crystal & case & method & remark & mean electronic dielectric constant \\
\hline
monoclinic (P21/c) Hf0.5Zr0.5O2 with Mg on 9.38% of the cation sites and compensating vacancies on 4.69% of the O sites & stress-free, one quasi-random Zr15Hf14Mg3O61 cell & DFT (r2SCAN) & not checked against measurements & 4.49 \\